Computed values

When tetragonal Na2LaYS4 (I-4m2, no. 119) is calculated with hybrid DFT (HSE06), the formation enthalpy is -2.0 eV/atom.
When InGa6Sb7 (R3) is calculated with SevenNet-0+D3(BJ) (machine-learned potential), the formation enthalpy is -0.1 eV/atom.
When hexagonal SnGe2 (P6222, no. 180) is calculated with DFT (PBEsol), the formation enthalpy is 0.2 eV/atom.
When PuNi3 (Pm-3m) is calculated with r2SCAN-L (remark: doubtful), the formation enthalpy is -0.1 eV/atom.
We ran PET-OMat-S (machine-learned potential) on trigonal ordered Mg0.25Hg0.75S0.75Te0.25 (P3m1, no. 156) and found that its formation enthalpy is -0.4 eV/atom.
We ran PBEsol+D3(BJ) on monoclinic AgCuIn2Se2Te2 (C2, no. 5) (remark: doubtful: it includes the strain energy of another functional's geometry) and found that its formation enthalpy is -0.2 eV/atom.
We ran r2SCAN+rVV10 on rhombohedral Ta4MoSSe9 (R3m, no. 160) and found that its formation enthalpy is -0.9 eV/atom.
We ran hybrid DFT (HSE06) on rhombohedral TlTaF6 (R-3m, no. 166) and found that its formation enthalpy is -3.1 eV/atom.
When NbPtSe3Te (Cm) is calculated with r2SCAN+D3(BJ), the formation enthalpy is -0.6 eV/atom.
When NbV8Mo (C2/m) is calculated with MACE-MPA-0 (machine-learned potential), the formation enthalpy is 0.0 eV/atom.
We ran MS1 on rhombohedral Cu4In3Sn3Sb2 (R3m, no. 160) (remark: doubtful: it includes the strain energy of another functional's geometry) and found that its formation enthalpy is 0.0 eV/atom.
We ran hybrid DFT (HSE06) on monoclinic Zr2InTe4 (P2/m, no. 10) and found that its formation enthalpy is -0.9 eV/atom.